At the GGA-PBEsol level, Y2Rh4GaB3C2 [Amm2, orthorhombic] shows a DOS near E_F (about ±0.4 eV) of 0.395 states/eV per atom and a Γ-point frequency of the computational cell's topmost phonon branch of 1230 cm-1.

According to optB88-vdW, Pd3Te2 [R32, rhombohedral] has a DOS near E_F (about ±0.4 eV) of 0.395 states/eV per atom.

According to HSE06+D3(BJ), SiGe5P6 [Cm, monoclinic] has a DOS near E_F (about ±0.4 eV) of 0.027 states/eV per atom.

At the GGA-PBEsol level, Hf3Rh2Cu [P4/mmm, tetragonal] shows a DOS near E_F (about ±0.4 eV) of 0.754 states/eV per atom.

At the BEEF-vdW level, Rh6ZnAgGa4 [I4/mmm, tetragonal] shows a DOS near E_F (about ±0.4 eV) of 0.374 states/eV per atom and a mixing energy relative to Rh3ZnGa2 and Rh3AgGa2 in the P4/mmm structure of 14.67 meV/atom.

According to WC, GaAl5N3As3 [P3m1] has a DOS near E_F (about ±0.4 eV) of 0.098 states/eV per atom.

At the WC level, Pd2B [Pnnm, orthorhombic] shows a DOS near E_F (about ±0.4 eV) of 0.275 states/eV per atom.

According to HISS, ordered SnCd2Se0.5Te2.5 [P3m1, trigonal] (remark: doubtful) has a DOS near E_F (about ±0.4 eV) of 0.122 states/eV per atom.

According to r2SCAN-L, ordered Mo0.5W0.5O2 [P-421m, tetragonal] has a DOS near E_F (about ±0.4 eV) of 0.272 states/eV per atom.

According to r2SCAN+D3(BJ), Ti8CuAgZn2 [I4/mmm, tetragonal] has a DOS near E_F (about ±0.4 eV) of 0.732 states/eV per atom and a mixing energy relative to Ti4AgZn and Ti4CuZn in the P4/mmm structure of 13.50 meV/atom.

According to AM05, NbVRu [Cm, monoclinic] has a DOS near E_F (about ±0.4 eV) of 0.918 states/eV per atom.

According to GGA-PBEsol, HfMoSn2S8 [C2/m, monoclinic] (+0.75% biaxial strain in the (010) plane) has a DOS near E_F (about ±0.4 eV) of 0.451 states/eV per atom, an E_strained − E_unstrained of 0.609 meV/atom and a mean in-plane stress (negative in compression) of 0.595 GPa.